With HSE06 (on a learned potential's structures, which DFT didn't relax again where its forces were small, with any size correction from that potential's own relaxations, and in HSE06's lattice), we obtain for Ag$_2$InBS$_4$ (I$\bar{4}$) an activation energy for silver migration in all three dimensions by the vacancy mechanism, calculated with HSE06 of 0.39 eV.